DFT results

Calculations on an O atom (bonded to 2 In and 1 Ga; 2.97 Å from the defect) at an O vacancy holding one H (charge +1; as H on metal; the missing O was bonded to 2 Ga and 1 Zn; nearest metals Ga at 1.8 Å, Zn at 2.0 Å, Ga at 2.8 Å, Zn at 3.2 Å and In at 3.3 Å) in amorphous-phase InGaZnO4 with r²SCAN (remark: such values missed their lab check; a learned potential made the glass) yield an oxygen-17 quadrupolar coupling C_Q of 4.72 MHz and an asymmetry parameter η of the electric field gradient tensor of 0.57.